First-principles data

compound  case  functional  minimum B-Mo distance [Å]  QTAIM (Bader) atomic charge of the B solute [e]  expansion normal to the boundary relative to the clean boundary [Å]
B at the Σ13 (431)[-111] symmetric tilt grain boundary in bcc Mo  interstitial, 0.99 solute atoms per nm²  r2SCAN  2.20  -1.02  0.04